crystal, symmetry, system, method, remark, result
"rearranged amorphous InGaZnO4 with OH, then modified by replacing OH with Cl (5.2 per nm²)", -, "recoil ejection of GaCl from the surface, kick along the outward normal to the group GaCl as a whole with ligands that it shared with its neighbours, which has 3 Ga-O and 1 Cl-In bonds to the surface and whose Ga lies 3.27 Å below the highest atom, 1.16 nm² cell at 0 K, one trajectory after a recoil of 15.49 eV", r2SCAN molecular dynamics, a learned potential made the glass, change in potential energy ΔU at t = 10.3 fs 1.58 eV; change in potential energy ΔU at t = 20.8 fs 4.11 eV; change in potential energy ΔU at t = 32.8 fs 6.61 eV; change in potential energy ΔU at t = 46.3 fs 7.80 eV; change in potential energy ΔU at t = 61.3 fs 8.48 eV; change in potential energy ΔU at t = 79.3 fs 9.10 eV
"aqueous H2O2/HF oxidation of the Si-H bond, with SiH(SiH3)2-H as a cluster model of silicon", -, "3 extra waters included explicitly, relative to the preassociated etchant at 1 M, single-step oxidation path", PBE0-D3(BJ)/SMD//B3LYP-D4, this method missed its lab check, "ΔG‡ vs separated reactants (Si–O and H–O formation, Si–H and O–O cleavage, transfer of 4 H, 25 °C) 130.7 kJ/mol"
H2O_ads + O_ads → 2 OH_ads on Ir(111) pre-covered with 9.7 O per nm², -, cell cross-section 1.03 nm^2, harmonic transition-state theory on RPBE//rev-vdW-DF2, "the layer rearranges into a higher form than its reference, and a lower one may exist; the search may have missed a lower arrangement of the layer", "log10 of the forward reaction rate per site in s⁻¹ at unit coverages and 200 °C 11.3; log10 of the forward reaction rate per site in s⁻¹ at unit coverages and 300 °C 11.5; log10 of the forward reaction rate per site in s⁻¹ at unit coverages and 400 °C 11.6; log10 of the site-normalized backward rate constant in s⁻¹ at unit coverages, 300 °C 9.8"
hexagonal gallium nitride, -, "(Mn_{Ga}–N_{i}) defect complex, charge 0, spin 5/2, about C1 symmetry, nucleus: Ga with 4 N at 1.92 to 1.96 Å, 3.13 Å from the atom with the most spin", PBEsol on HSE06 geometries, "a state with opposed spins is lower; not HSE06's ground state; the sign means little, as η is near 1", ⁶⁹Ga quadrupole coupling constant -6.84 MHz
ordered Hf0.5Zr0.5O2, "Pc, #7", "(W_{Hf}–V_{O}) defect complex, polar orthorhombic phase, Hf and Zr in alternate (001) planes, charge -1, spin 1/2, on the O site with 1 Hf and 2 Zr at a mean 2.11 Å, about C1 symmetry, nucleus: Zr with 6 O at 2.15 to 2.40 Å and 1 W at 2.81 Å, 2.81 Å from the atom with the most spin", DD-PBE0 on HSE06 geometries, hardly checked against measurements for such a metal; this charge is never the stable one; the ground state is unsure; the isotropic part lacks core polarization, ⁹¹Zr anisotropic hyperfine coupling constant b (A∥ = a + 2b) 1.73 MHz
decomposition of SiH2I2* to SiH2I* + I* over silicon-terminated NbSi2(10-12) with preadsorbed fluorine (16.3 atoms/nm²), -, cell cross-section 1.53 nm^2, harmonic transition-state theory on RPBE//rev-vdW-DF2, "the surface itself rearranges; the layer rearranges into a higher form than its reference, and a lower one may exist; an adsorbed state may be short-lived; the layer has a lower arrangement that the search missed; may include a further rebuilding of the surface; only an estimate, as no saddle converged", "log10 of the site-normalized backward rate constant in s⁻¹ at unit coverages, 300 °C 6.6"
amorphous InGaZnO_x (In/Ga/Zn molar ratio 2/1/1), -, "O atom (bonded to 1 In, 1 Ga and 2 Zn; 3.37 Å from the defect) at an O vacancy holding one H (charge -1; as H on metal; the missing O was bonded to 1 In, 1 Ga and 1 Zn; nearest metals Zn at 1.5 Å, Ga at 1.8 Å, In at 2.0 Å, Ga at 2.7 Å and Zn at 3.5 Å)", HSE06 on r2SCAN geometries, "such values missed their lab check; a learned potential made the glass; the structure isn't a minimum in HSE06; it may ionize in a larger cell; metals trap two of the electrons, and in HSE06 such forms are almost never as stable as charge +1", electric quadrupole coupling constant C_Q of the O-17 nucleus -2.54 MHz
zinc-blende InP, F-43m, "Be on In's site next to Mg on In's site, in its lowest form at each charge", DD-r2SCAN, the pair may not be bound, "lowest of the three principal elastic dipole components, charge -2, Fermi level pinned to the VBM (positive = lattice dilation) -12.1 eV; elastic dipole tensor, middle principal component, q = -2, E_F at VBM, positive if the defect expands the lattice -11.8 eV; P_max(q = -2, E_F = E_VBM), largest eigenvalue of the elastic dipole tensor (positive = expansion) -11.4 eV"